{"formula": "IrZnZr2", "sg": "P21/m", "xc": "optB88-vdW", "remark": "doubtful: it includes the strain energy of another functional's geometry", "ΔEf [eV atom⁻¹]": -0.7}
{"formula": "Zr5CN4", "sg": "Immm", "xc": "AM05", "remark": "doubtful: it includes the strain energy of another functional's geometry", "ΔEf [eV atom⁻¹]": -1.9}
{"formula": "TiMnS4", "sg": "P2/m", "xc": "r²SCAN", "remark": "doubtful: it includes the strain energy of another functional's geometry", "ΔEf [eV atom⁻¹]": -1.1}
{"formula": "La2GaAl5", "sg": "Amm2", "xc": "HSE", "ΔEf [eV atom⁻¹]": -0.6}
{"formula": "CuH2K", "sg": "C2/m", "xc": "r²SCAN", "ΔEf [eV atom⁻¹]": -0.2}
{"formula": "SiWZr", "sg": "Pnma", "xc": "LDA", "remark": "doubtful: it includes the strain energy of another functional's geometry", "ΔEf [eV atom⁻¹]": -0.7}
{"formula": "FePdP", "sg": "P4/nmm", "xc": "GGA-PBEsol", "ΔEf [eV atom⁻¹]": -0.6}
{"formula": "AsCa2MgP", "sg": "Cmc21", "xc": "OFR2", "remark": "doubtful: it includes the strain energy of another functional's geometry", "ΔEf [eV atom⁻¹]": -1.2}
{"formula": "Ag2CdS4Sn", "sg": "Pmn21", "xc": "HSE", "ΔEf [eV atom⁻¹]": -0.4, "observed": "Ag2CdS4Sn (phase not stated): formation enthalpy = -383.3 kJ/mol, or -0.4966 eV/atom (298 K)"}
{"formula": "CrB-type GeY", "sg": "Cmcm", "xc": "PBEsol+D3(BJ)", "ΔEf [eV atom⁻¹]": -1.1}
{"formula": "Ni4Zn", "sg": "I4/m", "xc": "GGA-PBEsol", "ΔEf [eV atom⁻¹]": -0.1}
{"formula": "Ge4InSr2Zn3", "sg": "P-4m2", "xc": "r²SCAN", "ΔEf [eV atom⁻¹]": -0.4}
{"formula": "As4Bi2Po6Se3", "sg": "C2/m", "xc": "PET-MAD-S 1.6+D3(BJ) (machine-learned potential)", "ΔEf [eV atom⁻¹]": 0.0}
{"formula": "Ir2CoGe4", "sg": "C2/m", "xc": "SevenNet-l3i5 (machine-learned potential)", "ΔEf [eV atom⁻¹]": -0.3}
{"formula": "AuMgNNi2", "sg": "P4/mmm", "xc": "HSE", "ΔEf [eV atom⁻¹]": -0.2}
{"formula": "O2RbSb", "sg": "C2/c", "xc": "BEEF-vdW", "remark": "doubtful: it includes the strain energy of another functional's geometry", "ΔEf [eV atom⁻¹]": -1.6}